r2SCAN+rVV10 gives tetragonal intermetallic ZrIn (No. 123) a volume of 21.7 Å3/atom. r2SCAN+rVV10 gives trigonal praseodymium oxysulfide (Pr₂O₂S) (No. 164) a volume of 19.0 Å3/atom. DFT-r2SCAN predicts that KAgZrTe3 (P21/m) has a volume of 31.6 Å3/atom. DFT-HSE06 gives cubic MgCd₃Se₄ (magnesium cadmium selenide) (No. 215) a volume of 28.3 Å3/atom. DFT-r2SCAN predicts that rhombohedral Ba₈Pt₃P (barium platinum phosphide) (No. 166) has a volume of 47.2 Å3/atom. DFT-r2SCAN predicts that Ni4SnGe3 (Imm2) has a volume of 14.5 Å3/atom. DFT-r2SCAN gives KEr4Ge4 (Pnma) a volume of 23.8 Å3/atom. DFT-r2SCAN predicts that hexagonal intermetallic TaZn₂ (No. 194) has a volume of 14.6 Å3/atom. DFT-r2SCAN predicts that monoclinic SrCaCoN₂ (strontium calcium cobalt nitride) (No. 12) has a volume of 16.5 Å3/atom. DFT-r2SCAN gives trigonal BaMg₂Cl₆ (barium magnesium chloride) (No. 162) a volume of 27.4 Å3/atom. DFT-r2SCAN gives tetragonal intermetallic LaSc₄Cu₅ (No. 123) a volume of 18.1 Å3/atom. DFT-r2SCAN predicts that cubic Sc₃In₅O₁₂ (scandium indium oxide) (No. 230) has a volume of 12.7 Å3/atom. r2SCANh predicts that orthorhombic W₂Sb₂O₉ (No. 60) has a volume of 13.8 Å3/atom. DFT-r2SCAN gives rhombohedral Sr₂GaSbO₆ (No. 148) a volume of 12.2 Å3/atom. r2SCAN+rVV10 gives orthorhombic Zn(C₂H₅N₅)(CO₃) (No. 33) a volume of 11.8 Å3/atom. DFT-r2SCAN predicts that ZrSn2 (Fddd) has a volume of 22.8 Å3/atom.